tetragonal Al2Pt4PdY (I4/mmm, No. 139) by Eliashberg theory (on r2SCAN's linear response, with PBEsol's spin-orbit correction) -> Sommerfeld constant from r2SCAN with any spin-orbit coupling correction included 4.41 mJ/(mol K²), anisotropic Migdal–Eliashberg critical temperature T_c (r²SCAN, SOC-corrected where applicable) 0.0 K, electron-phonon coupling strength 0.13, isotropic Migdal–Eliashberg critical temperature 0.0 K, r2SCAN λ⟨ω²⟩ with spin-orbit correction where applied 48 meV², ω_log (r2SCAN, with any SOC correction) 13.8 meV